Relaxed structures from a DFT study of these cases:
- N on O's site near the interface of amorphous Al2O3 on amorphous InGaZnO4
- N on O's site with added H near the interface of amorphous Al2O3 on amorphous InGaZnO4

They can include metastable forms and reference structures, such as a clean host or a free molecule. Learned potentials proposed many of the starting structures, and made any amorphous part.

A periodic cell (Al52Ga20HIn20NO157Zn20, charge +6), relaxed in r2SCAN:
271
Lattice="11 0 0 0 11 0 0 0 25.6374" pbc="T T T"
Ga 8.286 3.714 0.287
O 7.547 9.476 0.287
O 0.273 9.882 0.279
In 2.557 3.92 0.405
Zn 6.883 0.252 0.581
Zn 3.509 0.558 0.648
O 5.658 7.238 0.717
Ga 5.787 5.356 0.958
In 10.863 6.114 1.016
O 5.871 3.224 1.139
In 3.532 7.452 1.102
In 9.392 9.078 1.076
O 8.935 5.269 1.194
O 1.368 7.634 1.279
O 3.897 5.275 1.419
O 9.088 2.603 1.58
Zn 10.985 2.859 1.57
O 3.348 9.849 1.622
O 3.02 2.215 1.665
O 0.427 0.951 1.754
Zn 1.479 9.608 1.823
O 0.935 4.492 2.084
O 5.903 0.304 2.382
Ga 5.867 2.135 2.54
O 9.752 7.502 2.576
O 8.882 10.472 2.626
O 6.391 5.53 2.805
Zn 8.459 5.877 3.005
Ga 10.434 0.279 3.12
O 4.148 7.605 3.138
Zn 4.612 4.75 3.263
Zn 8.884 2.92 3.426
In 4.365 9.785 3.405
Ga 2.868 2.092 3.455
O 0.526 9.708 3.558
O 4.619 2.825 3.805
Ga 1.443 4.856 3.758
O 7.197 2.19 3.858
Ga 10.809 7.99 3.988
In 7.361 10.895 4.087
O 3.127 0.463 4.293
In 5.968 7.144 4.25
O 6.116 9.226 4.322
O 9.598 4.425 4.396
O 0.91 6.512 4.441
O 10.16 1.418 4.534
O 1.653 3.099 4.478
O 3.162 5.225 4.486
Zn 2.855 7.189 4.524
O 7.944 6.761 4.885
Zn 1.681 10.339 5.057
O 3.021 8.961 5.224
Ga 5.874 2.647 5.325
Zn 10.874 3.172 5.405
O 6.292 4.38 5.573
O 6.136 0.853 5.706
O 10.538 8.273 5.801
O 8.446 10.259 5.814
Zn 4.126 0.589 5.993
In 8.329 4.878 6.021
O 4.867 6.793 6.057
In 3 4.197 6.318
In 8.534 8.143 6.426
O 4.146 2.462 6.509
In 9.903 0.628 6.588
Zn 0.312 6.284 6.594
O 0.788 10.672 6.708
O 0.98 4.404 6.827
O 9.701 2.8 6.966
In 3.923 8.309 7.038
Zn 5.73 5.469 7.29
O 9.462 6.256 7.271
Ga 0.476 8.969 7.343
O 4.65 10.294 7.252
O 1.639 7.519 7.483
In 6.79 10.771 7.468
O 7.074 8.682 7.732
O 7.428 4.52 7.936
O 4.106 4.526 8.064
O 8.614 0.533 8.24
O 6.158 1.847 8.532
Ga 4.526 2.692 8.461
In 8.125 2.646 8.603
In 0.193 3.461 8.611
O 10.254 9.104 8.694
O 0.101 1.375 9.045
Zn 8.625 5.615 9.02
O 5.757 6.462 9.039
O 3.469 8.768 9.014
O 3.513 1.162 9.06
Ga 4.23 10.442 9.104
Zn 2.132 7.334 9.42
Zn 1.767 0.969 9.671
O 9.504 3.961 9.712
In 6.597 8.243 9.71
O 6.003 10.372 9.675
O 1.633 4.016 10.002
In 9.677 0.159 10.124
Ga 4.779 5.318 10.061
Ga 10.032 7.996 10.172
O 4.612 3.452 10.324
O 8.382 7.079 10.252
O 0.481 6.916 10.425
Zn 6.231 1.232 10.493
O 8.111 1.661 10.551
O 3.32 6.401 10.612
O 1.499 10.075 10.607
Ga 2.944 3.373 11.116
O 3.527 10.18 11.246
O 9.606 9.4 11.304
N 2.369 9.749 11.428
O 2.412 1.634 11.685
In 9.254 2.921 11.735
In 1 5.351 11.732
O 5.778 8.47 11.661
O 5.572 5.777 11.883
Ga 4.415 7.247 11.891
O 10.367 0.974 11.969
H 3.228 1.189 11.999
Zn 7.604 6.328 12.068
O 5.359 1.069 12.222
O 0.133 3.501 12.413
Zn 5.586 10.18 12.442
O 8.318 4.619 12.49
O 2.799 4.436 12.576
Ga 0.883 1.36 12.889
Ga 9.754 9.049 13.105
O 8.293 7.829 13.222
O 3.39 7.683 13.293
Zn 4.485 4.766 13.387
Ga 2.119 9.07 13.414
O 0.434 8.283 13.496
O 0.125 5.666 13.635
Ga 6.122 1.929 13.66
O 7.996 2.097 13.669
O 1.638 10.863 13.757
O 6.004 3.739 13.922
Al 7.797 4.11 14.091
Al 10.951 3.976 14.205
O 6.418 10.156 14.207
Ga 7.106 8.472 14.419
O 0.456 2.172 14.463
O 9.469 10.023 14.638
Al 0.437 6.964 14.729
In 9.382 1.129 14.999
O 9.336 3.76 15.018
O 7.444 5.669 15.022
O 3.032 9.258 15.1
O 4.147 5.734 15.171
Al 3.657 7.566 15.249
O 5.4 1.473 15.346
O 5.662 7.636 15.319
O 1.983 6.766 15.488
Al 1.952 10.55 15.582
O 3.086 3.396 15.684
O 0.764 4.28 15.84
Al 5.802 5.759 15.827
O 10.118 7.317 15.846
Al 6.212 10.972 15.794
Al 2.487 5.063 15.95
Al 1.358 2.548 16.103
Al 8.539 6.515 16.208
O 7.985 8.357 16.193
O 7.862 0.327 16.343
O 2.264 1.076 16.273
Al 9.805 9.097 16.251
O 0.476 9.803 16.291
Al 4.59 2.775 16.358
O 10.475 1.916 16.694
O 5.695 4.172 16.73
Al 9.606 3.515 16.834
O 5.47 9.789 16.841
Al 6.359 8.226 17.045
O 8.849 5.126 17.263
O 3.928 7.697 17.277
O 7.943 2.824 17.37
O 6.699 6.423 17.373
Al 7.16 4.362 17.71
O 2.474 5.267 17.732
O 2.714 10.253 17.677
Al 7.846 1.167 17.906
O 4.299 1.991 17.894
Al 4.121 9.352 17.885
O 1.537 2.652 18.028
Al 0.996 9.675 18
Al 2.637 1.128 18.132
Al 2.685 6.904 18.318
O 10.07 9.163 18.32
O 10.3 3.568 18.547
O 1.327 8.025 18.471
Al 1.169 4.355 18.644
O 6.409 0.528 18.67
Al 10.853 1.824 18.667
O 0.829 0.24 18.814
O 0.121 5.796 18.839
O 6.709 8.513 18.76
O 9.276 0.87 18.857
Al 9.453 5.108 19.21
Al 7.188 6.816 19.235
Al 10.692 7.482 19.201
O 8.938 6.904 19.26
O 7.404 4.831 19.388
Al 5.081 1.567 19.474
Al 9.439 10.3 19.624
O 4.508 9.379 19.655
Al 6.331 9.996 19.835
O 3.322 0.957 19.866
O 3.39 6.779 19.932
O 1.88 4.273 20.327
O 0.443 1.933 20.438
O 5.959 2.85 20.449
O 5.895 6.445 20.402
O 7.966 10.163 20.508
Al 0.94 0.209 20.701
Al 6.105 4.668 20.821
Al 4.781 7.81 20.766
O 5.536 0.402 20.904
O 9.727 4.8 20.931
O 0.096 7.528 20.936
O 2.07 9.795 20.851
Al 3.732 10.553 20.937
O 10.441 10.311 21.03
Al 2.913 5.519 21.074
Al 1.282 3.029 21.457
O 6.137 8.836 21.499
O 4.346 4.626 21.666
Al 6.58 1.701 21.807
Al 0.008 5.845 21.795
Al 1.643 8.197 21.755
O 3.559 8.197 22.053
Al 7.564 9.64 22.146
O 8.253 2.366 22.243
O 1.76 6.296 22.161
O 7.174 4.88 22.307
Al 8.866 4.209 22.375
O 0.94 0.477 22.524
O 2.649 2.481 22.52
O 0.353 3.968 22.593
Al 10.58 10.233 22.837
O 3.825 10.95 22.753
Al 4.115 3.385 22.904
O 6.983 0.131 23.032
O 9.037 9.1 22.994
O 5.586 2.416 23.123
O 9.766 5.969 23.105
Al 2.417 0.858 23.29
O 0.738 8.858 23.276
Al 6.576 5.798 23.691
O 5.006 6.454 23.745
Al 4.1 7.913 23.678
Al 5.315 10.841 23.71
Al 8.676 1.696 23.846
Al 9.248 7.491 23.755
O 9.979 0.517 24.212
O 9.302 3.537 24.23
O 7.559 7.2 24.226
Al 0.085 3.908 24.286
O 5.306 9.152 24.283
O 4.066 3.503 24.683
O 2.779 8.024 24.838
O 2.118 0.507 24.957
Al 5.698 2.633 24.991
Al 1.013 8.403 24.998
O 6.73 4.645 25.084
O 5.163 0.819 25.227
O 7.482 1.954 25.167
O 0.995 5.137 25.157
O 10.246 7.669 25.242
Al 6.512 8.248 25.213
O 0.61 2.571 25.332
Al 0.416 0.719 25.48

A periodic cell (Al52Ga20HIn20NO157Zn20, charge +6), relaxed in r2SCAN:
271
Lattice="11 0 0 0 11 0 0 0 25.6374" pbc="T T T"
Ga 8.287 3.722 0.289
O 7.549 9.466 0.302
O 0.273 9.887 0.272
In 2.576 3.943 0.421
Zn 6.89 0.249 0.565
Zn 3.506 0.59 0.624
O 5.679 7.211 0.74
Ga 5.714 5.311 1.035
In 10.893 6.114 0.998
In 3.545 7.431 1.088
In 9.4 9.076 1.075
O 5.87 3.216 1.18
O 8.979 5.256 1.178
O 1.382 7.637 1.327
O 3.854 5.31 1.421
O 9.066 2.599 1.6
Zn 10.967 2.858 1.564
O 3.351 9.884 1.594
O 3.02 2.213 1.674
O 0.418 0.951 1.753
Zn 1.494 9.627 1.8
O 0.953 4.469 2.067
O 5.933 0.284 2.384
Ga 5.884 2.107 2.562
O 9.757 7.484 2.563
O 8.898 10.458 2.651
O 6.463 5.558 2.835
Zn 8.521 5.842 3.002
Ga 10.444 0.283 3.132
O 4.232 7.678 3.11
Zn 8.877 2.884 3.447
In 4.392 9.851 3.352
Ga 2.893 2.094 3.46
O 0.531 9.701 3.536
Ga 1.621 4.842 3.674
Zn 5.027 4.705 3.802
O 7.205 2.125 3.918
O 4.653 2.747 3.855
Ga 10.871 7.955 3.928
In 7.415 10.889 4.132
In 6.055 7.27 4.209
O 3.131 0.463 4.311
O 9.524 4.43 4.397
O 0.989 6.469 4.365
Zn 2.893 7.185 4.388
O 6.086 9.314 4.4
O 1.696 3.125 4.492
O 3.279 5.222 4.517
O 10.197 1.419 4.564
O 7.967 6.81 4.93
Zn 1.666 10.347 5.021
O 2.975 8.936 5.165
Ga 5.87 2.543 5.404
Zn 10.854 3.216 5.386
O 6.226 4.322 5.522
O 6.122 0.774 5.779
O 10.608 8.175 5.751
O 8.507 10.25 5.864
Zn 4.074 0.56 6.047
In 8.267 4.919 6.01
O 4.989 6.811 6.035
In 2.966 4.157 6.326
O 4.136 2.439 6.531
Zn 0.322 6.258 6.499
In 8.626 8.152 6.521
In 9.939 0.649 6.673
O 0.806 10.633 6.701
O 0.953 4.393 6.822
In 3.914 8.294 6.905
O 9.652 2.818 6.965
O 9.495 6.207 7.259
Ga 0.502 8.922 7.279
O 4.553 10.242 7.3
Zn 5.688 5.55 7.372
O 1.719 7.509 7.464
In 6.792 10.728 7.507
O 7.063 8.642 7.753
O 7.356 4.607 7.933
O 4.086 4.537 8.058
O 8.589 0.528 8.287
O 6.134 1.873 8.531
Ga 4.479 2.687 8.49
O 10.144 8.904 8.496
In 8.087 2.682 8.586
In 0.19 3.458 8.638
O 3.462 1.126 8.994
O 0.063 1.333 8.97
Zn 8.687 5.611 9.002
O 3.662 8.55 9.032
O 5.516 6.605 9.131
Ga 4.239 10.45 9.158
Zn 2.021 7.087 9.348
H 4.313 7.838 9.292
Zn 1.715 1.002 9.745
O 9.474 3.955 9.692
O 6.022 10.379 9.66
In 6.686 8.267 9.764
O 1.669 4.047 9.97
Ga 4.681 5.282 10.142
Ga 10.02 7.987 10.106
In 9.624 0.257 10.194
O 4.545 3.42 10.331
O 8.372 7.054 10.252
O 0.397 6.828 10.368
O 1.57 9.895 10.431
Zn 6.199 1.285 10.496
O 8.072 1.737 10.55
O 3.23 6.411 10.677
Ga 2.874 3.189 11.172
O 9.638 9.406 11.227
O 3.555 10.12 11.154
N 2.388 9.713 11.342
O 2.202 1.547 11.535
In 1.042 5.33 11.727
O 5.742 8.483 11.658
In 9.202 2.949 11.781
O 5.528 5.759 11.894
Ga 4.405 7.239 11.942
O 10.264 0.968 12.073
Zn 7.584 6.344 12.099
O 5.456 1.063 12.231
O 0.072 3.545 12.384
O 8.271 4.646 12.506
Zn 5.567 10.192 12.476
O 2.794 4.356 12.569
Ga 0.906 1.366 12.836
Ga 9.766 9.074 13.063
O 8.274 7.881 13.176
O 3.367 7.707 13.308
Zn 4.433 4.704 13.435
Ga 2.112 9.114 13.396
O 0.433 8.289 13.452
O 0.186 5.679 13.627
Ga 6.133 1.939 13.677
O 8.005 2.141 13.7
O 1.558 10.85 13.769
O 5.995 3.749 13.95
Al 7.789 4.13 14.118
Al 10.963 3.994 14.19
O 6.419 10.166 14.225
O 0.482 2.202 14.423
Ga 7.122 8.493 14.431
O 9.462 10.017 14.614
Al 0.448 6.99 14.713
In 9.418 1.126 14.962
O 9.35 3.817 15.012
O 7.439 5.7 15.023
O 3.031 9.289 15.095
O 4.138 5.76 15.172
Al 3.647 7.597 15.263
O 5.663 7.657 15.322
O 5.414 1.486 15.363
O 1.977 6.796 15.507
Al 1.932 10.571 15.565
O 3.097 3.42 15.677
O 0.77 4.295 15.839
Al 5.796 5.784 15.832
O 10.116 7.331 15.82
Al 6.224 10.987 15.808
Al 2.482 5.084 15.956
Al 1.365 2.562 16.08
Al 8.545 6.527 16.209
O 7.99 8.369 16.197
Al 9.801 9.109 16.239
O 7.885 0.333 16.334
O 2.267 1.089 16.264
O 0.466 9.818 16.29
Al 4.597 2.793 16.358
O 10.482 1.932 16.666
O 5.695 4.195 16.733
Al 9.613 3.533 16.819
O 5.475 9.804 16.852
Al 6.36 8.241 17.052
O 8.849 5.142 17.266
O 3.926 7.716 17.279
O 7.947 2.842 17.355
O 6.696 6.44 17.379
Al 7.162 4.376 17.713
O 2.478 5.281 17.736
O 2.712 10.27 17.683
Al 7.857 1.183 17.891
O 4.299 2.01 17.894
Al 4.12 9.371 17.887
O 1.538 2.664 18.019
Al 0.995 9.688 17.996
Al 2.64 1.143 18.125
Al 2.685 6.919 18.321
O 10.068 9.171 18.319
O 10.302 3.578 18.536
O 1.327 8.039 18.472
Al 1.171 4.365 18.64
O 6.419 0.55 18.663
Al 10.859 1.838 18.657
O 0.826 0.251 18.81
O 9.282 0.885 18.848
O 0.122 5.807 18.838
O 6.715 8.527 18.766
Al 9.455 5.118 19.207
Al 7.19 6.828 19.239
Al 10.692 7.494 19.2
O 8.94 6.914 19.262
O 7.404 4.843 19.392
Al 5.085 1.585 19.47
Al 9.44 10.315 19.616
O 4.512 9.394 19.657
Al 6.336 10.014 19.832
O 3.325 0.972 19.863
O 3.393 6.794 19.935
O 1.883 4.285 20.324
O 0.448 1.947 20.43
O 5.899 6.46 20.409
O 5.957 2.867 20.453
O 7.969 10.181 20.509
Al 0.942 0.221 20.693
Al 6.107 4.684 20.832
Al 4.785 7.825 20.77
O 2.075 9.809 20.849
O 5.541 0.419 20.9
O 9.726 4.808 20.928
O 0.099 7.538 20.934
Al 3.737 10.57 20.933
O 10.443 10.322 21.023
Al 2.916 5.53 21.075
Al 1.285 3.038 21.453
O 6.136 8.853 21.504
O 4.347 4.64 21.676
Al 1.647 8.207 21.746
Al 6.58 1.717 21.807
Al 0.01 5.853 21.791
O 3.561 8.206 22.058
Al 7.567 9.652 22.145
O 8.254 2.376 22.24
O 1.761 6.307 22.159
O 7.17 4.89 22.326
Al 8.866 4.223 22.377
O 0.938 0.492 22.517
O 2.653 2.49 22.518
O 0.352 3.972 22.59
Al 10.579 10.244 22.827
O 3.831 10.959 22.754
Al 4.118 3.393 22.911
O 6.986 0.139 23.037
O 9.037 9.102 22.993
O 5.594 2.432 23.128
O 9.77 5.975 23.102
Al 2.417 0.867 23.281
O 0.742 8.877 23.262
Al 6.568 5.787 23.728
Al 4.099 7.922 23.684
Al 5.319 10.842 23.715
Al 8.673 1.704 23.842
O 5.006 6.466 23.762
Al 9.245 7.492 23.755
O 9.974 0.52 24.205
O 9.299 3.546 24.229
O 7.566 7.189 24.245
Al 0.087 3.909 24.283
O 5.309 9.154 24.302
O 4.067 3.494 24.692
O 2.77 8.034 24.84
O 2.109 0.514 24.947
Al 5.71 2.655 25
Al 1.011 8.424 24.976
O 6.701 4.627 25.119
O 1.008 5.137 25.142
O 5.173 0.829 25.228
O 7.488 1.96 25.174
O 10.264 7.674 25.234
Al 6.51 8.23 25.23
O 0.59 2.571 25.334
Al 0.409 0.726 25.472

A periodic cell (Al52Ga20HIn20NO157Zn20, charge +6), relaxed in r2SCAN:
271
Lattice="11 0 0 0 11 0 0 0 25.6374" pbc="T T T"
Ga 8.292 3.726 0.29
O 7.559 9.474 0.298
O 0.275 9.889 0.277
In 2.588 3.952 0.432
Zn 6.898 0.256 0.579
Zn 3.512 0.581 0.636
O 5.664 7.219 0.715
Ga 5.732 5.325 1.02
In 10.891 6.113 1.003
In 3.541 7.438 1.118
In 9.406 9.077 1.085
O 5.88 3.227 1.166
O 8.972 5.267 1.174
O 1.376 7.646 1.291
O 3.875 5.304 1.449
O 9.091 2.604 1.581
Zn 10.992 2.858 1.571
O 3.358 9.873 1.605
O 3.023 2.215 1.666
O 0.435 0.949 1.76
Zn 1.496 9.629 1.812
O 0.962 4.481 2.072
O 5.933 0.299 2.378
Ga 5.878 2.12 2.551
O 9.771 7.487 2.566
O 8.904 10.467 2.644
O 6.46 5.582 2.817
Zn 8.502 5.873 2.99
Ga 10.456 0.276 3.137
O 4.206 7.666 3.142
Zn 8.895 2.888 3.429
In 4.383 9.837 3.379
Ga 2.885 2.099 3.454
O 0.546 9.699 3.549
Zn 4.963 4.731 3.701
Ga 1.599 4.864 3.695
O 4.642 2.766 3.834
O 7.205 2.171 3.888
Ga 10.873 7.954 3.949
In 7.416 10.915 4.124
In 6.036 7.271 4.241
O 3.132 0.467 4.299
O 9.547 4.427 4.391
O 1.002 6.491 4.382
O 6.11 9.319 4.367
O 10.176 1.42 4.549
O 1.684 3.126 4.482
O 3.263 5.214 4.53
Zn 2.933 7.188 4.525
O 7.965 6.821 4.916
Zn 1.693 10.329 5.045
O 3.031 8.961 5.242
Ga 5.87 2.592 5.376
Zn 10.86 3.2 5.392
O 6.198 4.38 5.476
O 6.164 0.83 5.759
O 10.591 8.19 5.759
O 8.495 10.252 5.854
Zn 4.116 0.561 6.011
In 8.276 4.935 5.97
O 4.925 6.83 6.041
In 2.956 4.143 6.33
O 4.146 2.443 6.521
In 8.621 8.161 6.528
Zn 0.318 6.259 6.576
In 9.93 0.62 6.656
O 0.801 10.644 6.703
O 0.954 4.384 6.833
O 9.716 2.765 6.986
In 3.938 8.306 7.047
Zn 5.696 5.496 7.28
O 9.465 6.213 7.267
Ga 0.509 8.928 7.28
O 4.645 10.283 7.271
O 1.683 7.496 7.462
In 6.788 10.741 7.503
O 7.033 8.648 7.722
O 7.382 4.509 7.846
O 4.095 4.506 8.069
O 8.592 0.52 8.289
Ga 4.462 2.644 8.493
O 10.13 8.93 8.484
O 6.127 1.861 8.551
In 8.099 2.648 8.579
In 0.167 3.427 8.63
O 3.424 1.126 8.988
Zn 8.575 5.601 8.983
O 0.069 1.326 9.069
O 5.722 6.418 9.071
O 3.526 8.726 9.054
Ga 4.191 10.448 9.117
Zn 2.098 7.356 9.4
O 9.455 3.972 9.696
In 6.534 8.239 9.693
O 5.978 10.37 9.687
Zn 1.729 1.009 9.839
O 1.626 4.026 9.986
Ga 4.652 5.234 9.972
Ga 9.972 7.988 10.073
In 9.623 0.246 10.217
O 8.325 7.076 10.221
O 4.508 3.399 10.346
O 0.434 6.936 10.376
Zn 6.186 1.264 10.487
O 8.068 1.714 10.557
O 3.268 6.377 10.567
O 1.536 9.988 10.643
Ga 2.854 3.256 11.218
O 9.619 9.401 11.226
O 3.556 10.199 11.29
N 2.412 9.764 11.49
O 2.221 1.606 11.621
In 0.892 5.305 11.613
Ga 4.432 7.214 11.748
O 5.727 8.479 11.691
In 9.167 2.944 11.777
O 5.537 5.746 11.864
Zn 7.552 6.343 12.031
O 10.241 0.947 12.146
O 5.473 1.09 12.242
O 0.027 3.546 12.381
O 8.273 4.665 12.507
Zn 5.564 10.218 12.452
O 2.759 4.494 12.578
Ga 0.896 1.361 12.867
Ga 9.723 9.074 13.049
H 2.709 6.666 13.188
O 3.22 7.496 13.155
O 8.262 7.859 13.177
Zn 4.489 4.72 13.348
Ga 2.01 9.143 13.402
O 0.392 8.275 13.467
O 0.214 5.686 13.603
Ga 6.138 1.957 13.687
O 8.006 2.165 13.719
O 1.532 10.866 13.847
O 5.997 3.767 13.98
Al 7.8 4.151 14.118
Al 10.969 4.009 14.182
O 6.409 10.149 14.218
O 0.498 2.24 14.427
Ga 7.098 8.47 14.412
O 9.472 10.01 14.616
Al 0.418 6.973 14.726
In 9.431 1.118 14.937
O 9.361 3.846 15.016
O 7.436 5.708 15.034
O 3.087 9.236 14.961
O 4.134 5.769 15.187
O 5.646 7.655 15.342
O 5.419 1.481 15.366
Al 3.668 7.584 15.418
O 1.982 6.802 15.472
Al 2.006 10.531 15.618
O 3.103 3.416 15.682
O 0.78 4.313 15.836
Al 5.8 5.767 15.834
O 10.111 7.31 15.846
Al 6.231 10.977 15.797
Al 2.486 5.075 15.952
Al 1.373 2.566 16.069
Al 8.534 6.521 16.228
O 7.994 8.369 16.183
Al 9.812 9.101 16.226
O 7.889 0.324 16.324
O 2.275 1.091 16.262
O 0.504 9.757 16.275
Al 4.603 2.788 16.358
O 10.483 1.928 16.654
O 5.696 4.192 16.749
Al 9.611 3.527 16.815
O 5.471 9.795 16.849
Al 6.398 8.254 17.056
O 8.841 5.132 17.278
O 3.892 7.721 17.301
O 7.95 2.828 17.356
O 6.699 6.45 17.382
O 2.718 10.229 17.586
Al 7.165 4.356 17.727
O 2.475 5.289 17.733
Al 7.867 1.166 17.884
O 4.306 2.002 17.892
Al 4.137 9.374 17.916
O 1.542 2.668 18.009
Al 0.987 9.671 17.992
Al 2.639 1.146 18.115
O 10.076 9.175 18.317
Al 2.668 6.908 18.361
O 10.308 3.573 18.531
O 1.329 8.039 18.5
Al 10.87 1.832 18.646
Al 1.167 4.362 18.638
O 6.429 0.535 18.662
O 0.869 0.249 18.786
O 9.299 0.872 18.837
O 0.122 5.807 18.834
O 6.725 8.532 18.771
Al 9.457 5.112 19.21
Al 7.19 6.822 19.244
Al 10.69 7.49 19.216
O 8.94 6.913 19.265
O 7.406 4.839 19.398
Al 5.095 1.573 19.467
Al 9.441 10.309 19.623
O 4.513 9.383 19.666
O 3.334 0.941 19.84
Al 6.344 10.01 19.849
O 3.398 6.784 19.953
O 1.881 4.282 20.322
O 0.461 1.937 20.416
O 5.966 2.856 20.448
O 5.9 6.453 20.41
O 7.977 10.188 20.521
Al 0.957 0.214 20.688
Al 6.109 4.674 20.836
Al 4.792 7.814 20.794
O 2.082 9.8 20.845
O 5.541 0.412 20.898
O 9.734 4.802 20.929
O 0.103 7.529 20.946
Al 3.743 10.561 20.947
O 10.459 10.314 21.015
Al 2.917 5.517 21.088
Al 1.285 3.031 21.452
O 6.149 8.849 21.496
O 4.351 4.624 21.668
Al 6.587 1.71 21.813
Al 0.016 5.845 21.803
Al 1.652 8.204 21.763
O 3.566 8.216 22.066
O 8.26 2.372 22.242
O 1.768 6.302 22.169
Al 7.573 9.65 22.157
O 7.177 4.887 22.321
Al 8.87 4.221 22.382
O 0.949 0.492 22.507
O 2.658 2.487 22.512
O 0.36 3.97 22.591
Al 10.591 10.243 22.831
O 3.835 10.964 22.756
Al 4.121 3.389 22.915
O 6.982 0.137 23.034
O 9.049 9.103 22.99
O 5.596 2.429 23.126
O 9.767 5.974 23.102
Al 2.42 0.868 23.288
O 0.753 8.877 23.274
Al 6.576 5.794 23.718
O 5.01 6.46 23.719
Al 4.106 7.918 23.693
Al 5.32 10.847 23.725
Al 8.689 1.711 23.848
Al 9.251 7.493 23.759
O 9.986 0.521 24.199
O 9.308 3.546 24.226
O 7.565 7.2 24.235
Al 0.099 3.902 24.289
O 5.319 9.155 24.293
O 4.072 3.502 24.691
O 2.785 8.029 24.847
O 2.116 0.507 24.95
Al 5.715 2.655 25
Al 1.022 8.415 24.998
O 6.712 4.637 25.107
O 1.013 5.134 25.146
O 5.175 0.833 25.231
O 7.493 1.961 25.169
O 10.262 7.674 25.235
Al 6.519 8.243 25.23
O 0.6 2.564 25.333
Al 0.418 0.722 25.482
